Computed values

fcc Cu Σ5 (310)[001] symmetric tilt grain boundary with Mo segregant, substitutional solute on the Cu site, 2.47 atoms nm⁻² by r²SCAN (remark: the functionals differ on the solute's moment) → molybdenum solute magnetic moment 0.95 Bohr magnetons